Computed values

Calculations on the aqueous Ga(OH)2(H2O)-PH2 + OH⁻ reaction (Ga–P cleavage, GaP cluster model) (no further explicit waters, etchant at 1 mol/L, hydrolysis) with PBE0-D3(BJ)/SMD//B3LYP-D4 (remark: this method missed its lab check; the metal has fewer neighbors than in many solids, so may react far more easily than its film; the metal may hold too few waters; with so few waters the separated reactants lie too high, so the etchant seems too reactive; ωB97M-V's barriers on metals are below measured ones) yield a Gibbs energy barrier at 25 °C (largest rise from the reactants or any minimum reached first) of 96.6 kJ/mol and a log10 of the Eyring rate per bond in s⁻¹ (25 °C, 1 mol/L of etchant) of -4.1.
With PBE0-D3(BJ)/SMD//B3LYP-D4, we obtain for the aqueous cleavage of the Si-O bond of Si(OSi(OH)3)2(OH)-OSi(OH)3 (a cluster model of SiO2) by HF (3 further explicit waters, etchant at 1 mol/L, associative path) (remark: this method missed its lab check) a Gibbs energy of the reactant complex relative to the separated reactants (25 °C) of 6.0 kJ/mol, a Gibbs energy of the first transition state relative to the separated reactants (Si-F forms and H transfer, 25 °C) of 60.9 kJ/mol, a Gibbs energy of the intermediate relative to the separated reactants (adduct, 25 °C) of 55.1 kJ/mol and a Gibbs energy of the product complex relative to the separated reactants (25 °C) of 4.7 kJ/mol.
Calculations on the first intermediate in the aqueous oxidation of the Si-Si bond of Si(OH)3-SiH2OH (a cluster model of silicon) by HO2⁻ (3 further explicit waters, etchant at 1 mol/L, multistep oxidation; at this point: with the bond whole) with B3LYP-D4/C-PCM yield a Si-Si distance (bond to the leaving group) of 2.357 Å.
With ωB97X-D3(BJ), we obtain for gaseous IrO4⁺ (singlet, cation of: iridium tetroxide) a Hirshfeld charge on the Ir atom of 1.19 e and a Hirshfeld charge on each O atom of -0.05 e.
With harmonic transition-state theory on r2SCAN+rVV10//rev-vdW-DF2, we obtain for the reaction Rh(acac)3* → Rh(CH3C(O)CC(CH3)O)(acac)2* + H* on Al/Rh-terminated RhAl(110) (acac: acetylacetonate) (remark: the same calculation in rev-vdW-DF2 missed its lab check on barriers; the surface itself rearranges; close to its periodic image, so may depend on the cell's size) a log10 of the backward rate constant in s⁻¹ (300 °C, per site at unit coverages) of -14.9.
Calculations on the initial uptake of HfCl4 after the inhibitor acetic acid (100 Pa; a layer with a one-molecule gap in each cell wherever it stays) on bare Cu(111) versus β-Si3N4(0001) with 6.0 OH and 6.0 NH per nm² (precursor at 10 Pa) with transition-state theory on r2SCAN+rVV10 (no better than guessing on published processes) (remark: this method missed its lab check on sticking probabilities; first steps on ideal surfaces, not a film's selectivity; the slab has a lower form; this approach missed its lab check on selectivity; uptake on Cu(111) is rough; uptake on hydroxylated Si3N4 may be too low) yield a log10 of the uptake rate on Cu(111) over that on hydroxylated Si3N4 (350 °C) of 6.2.
With scalar-relativistic ωB97M-V, we obtain for the aluminum–nickel neutral-atom pair in isolation (lowest electronic state found, head-on collision, by centre-of-mass energy) (remark: not checked against measurements) a distance of closest approach (at 1000 eV) of 0.4468 Å and a distance of closest approach (at 3000 eV) of 0.296 Å.
Calculations on a Si atom (in C3H9Si; bonded to 3 C, and to O of the surface) of the adsorbed product of the step SiMe3(NMe2) → SiMe3* + NMe2* on O(2×2)/Ru(0001) surface with hcp-site O at 1/4 ML coverage (coverage 0.99 per nm²) with RPBE ΔSCF on r2SCAN+rVV10 geometries (remark: its lab check passed, but had no case like this; the product may have lower forms) yield a core-level Si 2p3/2 binding energy (from the Fermi level, calibrated to one measured line) of 100.73 eV.
With PBEsol ΔSCF on r2SCAN+rVV10 geometries, we obtain for an I atom (bonded to Ti; accepting an H bond from O; one of 3 alike) of intact adsorbed TiI4 on amorphous Al2O3 bearing 7.2 OH groups per square nanometer (coverage 0.90 per nm²) (remark: not checked against measurements; one small patch, and a learned potential made the glass; the surface is metastable, as it has a lower form; partly dissociated, with a bond stretched by over 18%; a bond of the surface opens) a core-level I 3d5/2 binding-energy shift (relative to I bonded to Ti in gaseous titanium tetraiodide) of -2.24 eV.
With scalar-relativistic r2SCAN, we obtain for the argon–gold neutral-atom pair in isolation (lowest electronic state found, positive if the Au end is positive) a dipole moment (1.3 Å apart) of -1.44 D, a dipole moment (1.4 Å apart) of -1.83 D, a dipole moment (1.5 Å apart) of -2.16 D, a dipole moment (1.6 Å apart) of -2.41 D, a dipole moment (1.8 Å apart) of -2.66 D and a dipole moment (2 Å apart) of -2.62 D.
With r2SCAN ΔSCF on r2SCAN+rVV10 geometries, we obtain for a surface Ru atom (bonded to 6 Al and 4 Ru, and to N of the adsorbate; 0.2 Å above the adsorbate-free surface's top heavy atom; one of 2 alike) beside intact adsorbed Zr(NMe2)4 on bare, unpassivated (110) RuAl (coverage 1.00 per nm²) (remark: its lab check passed, but had no case like this) a core-level Ru 3d5/2 binding-energy shift (relative to the substrate's own line) of 0.33 eV, an initial-state part of the Ru 3d5/2 shift (relative to the substrate's own line) of 0.39 eV and a final-state (screening) part of the Ru 3d5/2 shift (relative to the substrate's own line) of -0.06 eV.
With r2SCAN+rVV10, we obtain for a free-standing (110) slab of tetragonal (P42/nmc) HfO2 with 6 cation layers (indexed on a 3.6 × 3.6 × 5.2 Å cell, with 2 HCl taken up on each face per 26 Å² cell) (remark: not checked against measurements; it may have no barrier to the lower form; only metastable) a mean bond length of Cl bound to 1 cation (at the surface) of 2.46 Å, a mean Bader charge of Cl bound to 1 cation (at the surface) of -0.66 e, a mean bond length of O bound to 4 cations (at the surface) of 2.20 Å, a mean Bader charge of O bound to 4 cations (at the surface) of -1.33 e, a mean bond length of OH bound to 2 cations (at the surface) of 2.11 Å and a mean Bader charge of OH bound to 2 cations (at the surface) of -0.66 e.